Relaxed structures from a DFT study of amorphous Ir30Ta45N25; melt-quenched

They can include metastable forms, forms that only their symmetry keeps from distorting, and reference structures, such as a clean host or a free molecule. Many lattices were held, and may come from another functional. Learned potentials proposed many of the starting structures, and made any amorphous part.

A cell of the glass (42 Ir, 35 N and 63 Ta atoms), relaxed in PBEsol with its volume free:
140
Lattice="12.5674 0 0 0 12.5674 0 0 0 12.5674" pbc="T T T"
Ta 12.552 3.248 0.022
Ir 9.095 12.113 0.049
N 12.463 9.179 0.237
Ir 2.731 12.32 0.444
Ir 2.491 2.581 0.539
Ir 11.02 1.243 0.634
Ta 5.169 0.665 0.787
N 5.421 6.604 0.841
Ir 4.643 10.251 0.839
Ta 0.733 7.265 0.935
N 11.242 7.098 0.977
Ta 3.894 5.23 1.091
Ta 6.449 8.402 1.186
Ta 9.188 6.979 1.257
Ir 8.828 9.916 1.344
Ta 9.83 3.501 1.392
Ir 7.084 2.605 1.71
N 11.805 4.215 1.652
Ta 0.579 0.53 1.877
Ta 6.866 5.309 1.876
Ta 11.266 9.068 1.966
Ir 2.76 8.547 2.155
Ir 10.879 11.677 2.162
N 6.553 0.626 2.33
Ta 8.685 0.641 2.416
Ta 6.763 11.094 2.421
Ta 4.477 3.192 2.493
Ta 1.224 4.137 2.523
N 9.123 5.121 2.517
N 7.598 7.217 2.481
Ir 3.167 1.11 2.734
Ta 11.256 5.811 2.729
Ta 2.93 11.082 2.68
N 0.776 6.155 2.814
N 3.131 4.696 2.949
Ir 4.929 6.988 3.12
Ir 0.41 10.578 3.401
Ir 10.671 1.751 3.508
Ir 5.066 9.527 3.569
Ir 0.524 8.014 3.738
Ir 0.844 2.13 3.845
Ta 8.499 3.728 3.955
Ta 2.591 6.408 3.964
N 8.043 11.825 4.024
Ta 6.139 1.579 4.111
Ta 9.558 10.385 4.099
Ir 10.418 7.934 4.244
Ta 7.523 7.743 4.386
Ta 5.848 4.99 4.501
Ir 4.663 12.09 4.544
N 4.916 3.177 4.618
N 11.16 5.348 4.732
Ir 1.982 12.309 4.825
Ta 11.896 12.456 4.871
Ta 3.208 2.142 5.141
Ta 2.479 9.547 5.098
N 7.652 5.761 5.161
Ta 6.747 10.715 5.279
Ta 8.957 0.537 5.424
N 7.567 2.128 5.468
Ta 11.38 3.317 5.476
Ir 1.483 4.211 5.647
N 9.423 3.917 5.755
Ta 0.018 6.316 5.77
N 2.771 7.435 5.803
Ta 4.844 7.919 5.776
Ta 12.109 9.364 5.944
Ta 9.551 5.981 6.004
N 4.988 5.826 6.101
Ir 9.217 8.991 6.281
Ir 0.865 1.643 6.388
Ir 6.499 0.661 6.611
N 3.759 9.663 6.749
Ir 10.476 11.353 6.8
Ta 3.171 5.538 6.937
Ta 3.713 11.964 6.863
N 2.996 1.445 7.146
N 0.352 7.953 7.086
Ir 0.853 11.383 7.072
Ta 8.255 3.091 7.192
Ir 6.906 8.404 7.163
Ta 6.599 5.734 7.372
N 11.343 5.821 7.355
N 6.352 3.693 7.493
Ir 7.804 10.994 7.505
Ta 4.731 2.466 7.639
Ta 11.31 1.278 7.712
N 11.143 3.309 7.736
Ta 2.294 8.269 7.718
N 8.595 5.363 7.811
Ta 0.418 4.231 8.112
Ir 8.804 0.675 8.213
N 3.937 4.265 8.409
N 1.716 6.115 8.379
Ta 5.01 9.703 8.392
Ta 10.067 9.107 8.697
Ta 1.602 1.292 8.776
Ta 12.191 7.045 8.782
N 4.397 11.621 8.836
Ta 10.244 4.787 8.892
Ir 4.914 7.162 9.057
Ta 6.202 0.083 9.238
Ta 8.14 7.054 9.268
Ta 11.824 11.344 9.269
N 5.114 1.918 9.445
Ta 2.089 11.017 9.356
N 12.243 0.886 9.518
N 6.441 5.782 9.467
N 10.249 7.155 9.536
Ir 7.498 9.546 9.577
Ir 8.446 2.664 9.78
Ta 6.214 3.732 9.773
Ta 3.033 5.45 9.797
Ta 9.106 11.394 10.115
N 2.707 0.234 10.214
Ir 3.102 8.904 10.204
Ir 1.573 3.281 10.399
N 10.711 9.918 10.498
Ta 10.563 1.113 10.661
Ir 12.151 5.169 10.748
N 0.623 11.023 10.818
Ta 3.706 1.866 10.913
Ir 1.192 7.374 10.896
Ta 4.246 11.426 11.011
Ir 5.507 8.929 11.111
Ir 9.446 5.92 11.233
N 5.867 0.186 11.384
Ta 0.815 0.563 11.386
Ir 10.274 3.482 11.436
Ta 6.423 6.223 11.493
Ta 11.088 8.012 11.496
Ta 7.504 1.41 11.825
Ir 8.114 8.253 11.785
Ta 6.94 10.932 11.936
Ta 11.483 10.947 12.14
Ir 7.805 4.101 12.167
Ir 1.86 5.275 12.239
Ta 1.73 9.965 12.3
Ir 5.287 3.386 12.412
Ta 3.675 7.626 12.484

A cell of the glass (42 Ir, 35 N and 63 Ta atoms), relaxed in PBEsol with its volume free:
140
Lattice="12.637 0 0 0 12.637 0 0 0 12.637" pbc="T T T"
Ir 3.169 8.239 0.043
Ta 1.909 4.259 0.199
Ir 11.85 4.645 0.173
Ir 0.387 10.948 0.24
N 6.279 3.829 0.259
Ir 5.143 9.868 0.359
N 3.886 1.342 0.534
Ta 5.597 0.033 0.598
Ir 1.107 6.681 0.609
Ta 8.989 7.662 0.687
Ir 6.021 7.244 1
N 9.467 11.269 0.955
N 7.165 1.086 1.124
Ta 4.536 3.28 1.062
Ta 7.541 5.061 1.141
Ta 7.743 10.327 1.144
Ta 12.557 2.149 1.232
N 10.908 8.717 1.424
Ta 3.57 6.196 1.624
Ta 2.92 10.623 1.66
N 10.538 1.964 1.829
Ta 10.704 12.478 1.832
Ta 8.533 2.148 2.12
Ta 11.764 7.017 2.243
Ir 1.149 12.477 2.335
Ir 10.134 5.088 2.428
N 8.289 8.73 2.355
Ir 0.219 4.315 2.499
Ir 2.071 8.441 2.542
Ta 3.458 1.056 2.605
Ta 12.577 10.074 2.567
Ir 5.262 11.177 2.72
Ir 2.992 3.8 3.005
Ta 5.023 8.556 2.993
Ir 7.566 12.478 2.986
Ir 5.471 5.415 3.201
Ta 9.96 9.256 3.385
N 11.067 11.138 3.447
Ir 7.736 4.086 3.463
Ta 7.776 6.993 3.482
Ir 1.083 2.088 3.611
Ir 1.651 6.09 3.589
Ta 11.095 2.683 3.785
Ta 5.395 2.926 4.277
N 4.475 6.999 4.332
N 6.635 8.482 4.392
N 4.291 1.129 4.484
Ir 10.093 7.026 4.527
Ir 0.025 8.134 4.465
Ir 1.742 10.427 4.544
Ta 6.865 10.504 4.658
Ta 9.616 11.975 4.679
Ta 12.548 12.528 4.714
Ir 8.525 1.723 4.756
N 8.867 10.093 4.811
Ir 11.921 5.155 4.89
Ta 4.049 11.795 4.857
Ta 2.773 8.108 5.09
Ta 3.603 5.243 5.165
Ta 9.456 4.43 5.416
Ta 2.736 2.041 5.589
Ir 6.643 4.979 5.672
Ir 12.631 2.487 5.979
Ta 5.88 7.374 6.004
N 5.467 11.052 5.991
Ir 1.247 6.496 6.286
N 11.152 11.943 6.286
Ta 8.825 8.972 6.466
N 4.104 8.326 6.611
Ta 12.611 10.081 6.565
Ta 10.179 1.442 6.703
Ta 7.262 2.555 6.736
Ir 2.3 12.086 6.725
Ta 11.323 7.45 6.776
Ir 4.742 3.598 6.918
Ir 8.72 6.389 6.942
Ir 2.019 4.21 7.075
N 6.56 0.679 7.407
N 10.729 9.278 7.42
Ta 11.871 4.886 7.501
Ta 6.799 11.292 7.544
Ta 3.734 9.994 7.566
Ta 12.622 0.093 7.667
Ta 4.649 1.125 7.894
Ir 9.448 3.636 7.942
Ta 3.766 6.511 7.932
Ir 1.89 1.771 8.032
N 5.734 7.094 8.092
Ta 10.226 11.146 8.141
N 8.32 10.03 8.218
N 9.318 0.362 8.306
Ta 6.678 5.262 8.378
Ir 12.062 2.569 8.485
N 5.329 10.511 8.511
Ta 1.125 7.569 8.589
Ir 1.294 10.187 8.71
N 11.734 6.651 8.783
Ta 7.341 8.117 8.775
Ta 7.673 1.106 9.253
Ta 3.19 3.706 9.293
Ir 5.879 2.963 9.446
Ta 9.666 6.239 9.408
Ta 11.209 8.646 9.537
N 4.486 0.115 9.626
N 4.413 5.394 9.585
Ta 2.457 12.446 9.625
Ta 10.489 1.208 9.816
N 9.18 8.178 9.764
N 7.273 11.878 9.756
Ir 3.138 8.628 9.893
Ta 12.318 11.389 10.238
Ir 8.241 3.99 10.281
Ir 10.94 3.989 10.294
N 6.522 9.281 10.276
N 10.39 10.685 10.28
Ta 8.351 10.191 10.371
Ta 5.419 11.094 10.526
Ta 0.051 5.833 10.582
Ta 0.676 2.62 10.749
N 1.791 4.409 10.68
N 0.861 0.527 10.757
N 8.8 1.832 10.876
Ta 2.906 6.251 10.867
Ir 7.434 6.418 11.049
Ta 4.466 1.495 11.113
Ta 5.364 8.006 11.176
Ta 5.51 4.916 11.298
Ta 0.914 8.791 11.464
Ir 2.87 10.71 11.626
Ir 11.742 0.506 12.049
Ta 7.131 2.246 12.057
Ir 9.499 5.341 12.229
Ir 11.385 7.404 12.169
N 8.604 9.242 12.191
N 6.612 11.15 12.248
Ta 10.049 2.594 12.409
Ta 10.616 10.056 12.369
Ta 2.057 0.397 12.493
N 3.825 5.007 12.537
N 1.511 2.341 12.631

A cell of the glass (42 Ir, 35 N and 63 Ta atoms), relaxed in PBEsol with its volume free:
140
Lattice="12.5834 0 0 0 12.5834 0 0 0 12.5834" pbc="T T T"
Ta 10.109 7.736 0.115
Ta 1.381 11.441 0.128
Ir 1.894 1.484 0.289
Ta 4.647 2.24 0.283
Ta 7.956 2.447 0.415
Ir 12.558 6.886 0.398
Ir 4.445 4.86 0.482
N 8.104 7.688 0.538
Ta 12.441 4.292 0.646
Ir 1.863 8.842 0.642
N 10.863 11.851 0.778
Ta 10.937 1.364 0.952
Ta 6.884 5.926 1.022
Ta 4.152 10.293 1.033
Ir 9.626 4.421 1.33
Ir 2.197 6.009 1.385
Ta 8.926 11.819 1.406
N 6.326 2.057 1.51
Ta 11.547 10.026 1.46
Ir 3.407 0.045 1.819
N 9.069 1.268 1.814
Ir 6.633 10.568 1.767
N 0.42 11.424 1.942
Ta 2.527 3.354 2.052
N 10.433 8.099 2.079
Ir 5.74 8.071 2.245
Ta 8.394 8.775 2.242
N 7.787 4.942 2.51
Ta 5.758 0.46 2.61
Ta 11.29 6.092 2.643
Ta 0.921 0.71 2.742
Ir 12.006 2.92 2.739
Ta 4.427 5.725 2.837
Ir 0.646 7.907 2.836
Ta 3.289 8.237 2.911
Ta 6.197 3.473 3.007
Ta 1.892 10.599 3.058
Ir 4.659 10.735 3.497
N 2.437 1.96 3.597
Ir 9.799 10.942 3.722
Ta 8.899 1.191 3.826
Ta 1.522 5.35 3.783
Ta 9.189 4.037 3.89
N 5.13 1.792 4.004
N 8.738 7.72 3.981
Ta 10.653 8.555 4.037
Ta 7.11 6.594 4.135
Ir 7.241 11.563 4.166
N 3.132 6.685 4.259
N 7.575 2.767 4.418
Ir 11.433 0.187 4.491
N 5.499 4.876 4.475
Ta 3.509 0.381 4.614
Ta 3.827 3.29 4.676
Ir 11.734 4.515 4.828
Ir 0.351 9.623 4.838
Ir 5.656 8.698 4.9
Ta 0.961 2.428 5.1
N 8.324 5.336 5.224
Ir 12.08 6.909 5.323
Ta 8.102 9.26 5.257
Ir 1.222 12.056 5.26
Ir 10.638 2.347 5.493
Ta 6.378 1.225 5.566
Ta 1.941 7.718 5.584
Ir 3.215 9.989 5.595
Ta 4.135 5.782 5.787
N 2.881 2.094 6.065
Ta 6.768 4.205 6.053
Ir 10.948 10.482 6.245
Ta 8.999 12.124 6.186
N 4.761 0.183 6.325
Ir 1.463 4.985 6.347
Ta 5.83 11.022 6.51
Ta 9.778 5.34 6.595
Ir 10.128 7.907 6.767
Ir 7.158 7.314 7.047
N 6.834 2.408 7.128
Ta 4.631 8.21 7.133
Ta 11.803 0.377 7.188
Ta 1.107 10.017 7.306
Ta 2.75 0.495 7.372
Ta 8.916 2.464 7.374
N 1.272 7.956 7.527
Ta 12.412 3.238 7.626
Ta 3.149 3.511 7.661
Ir 8.448 9.713 7.651
N 0.986 12.158 7.767
N 9.698 0.543 7.871
Ir 5.233 5.554 8.018
Ta 12.239 6.681 8.024
Ta 2.471 6.488 8.31
Ir 3.581 10.343 8.328
N 4.156 1.715 8.489
Ir 7.854 5.059 8.486
N 6.346 11.437 8.481
N 1.5 2.55 8.686
Ta 10.915 9.678 8.711
Ta 5.846 3 8.854
Ir 10.292 4.207 9.001
N 12.252 4.833 9.039
Ta 8.204 12.175 8.951
Ta 6.351 9.358 9.088
Ta 8.986 7.287 9.228
N 0.331 9.834 9.163
Ta 4.795 12.457 9.284
N 9.382 10.708 9.489
Ta 10.616 1.447 9.572
N 11.157 7.824 9.552
Ir 4.201 7.592 9.748
N 11.741 12.285 9.686
Ta 1.213 11.583 9.78
N 0.911 6.935 9.865
Ir 8.219 2.76 9.984
Ir 3.821 4.711 10.089
Ta 2.862 2.015 10.189
N 7.387 7.978 10.326
Ta 0.36 3.334 10.351
Ta 6.211 6.242 10.399
Ta 11.629 6.054 10.67
Ta 3.722 9.964 10.84
Ir 6.118 1.379 10.946
N 6.015 10.212 10.868
Ta 12.571 8.914 10.975
N 9.654 6.632 11.083
Ir 12.579 0.865 11.246
Ta 8.758 4.882 11.319
Ta 2.204 6.524 11.32
N 1.752 9.906 11.269
Ta 10.615 11.367 11.302
Ir 8.696 0.63 11.4
Ir 6.319 3.998 11.512
Ir 10.699 3.165 11.691
Ir 3.767 12.455 11.703
Ir 2.148 3.969 11.983
N 8.609 11.215 12.028
Ta 6.605 11.638 12.035
Ta 6.613 8.665 12.121
N 10.841 9.443 12.072
Ir 4.348 7.701 12.544
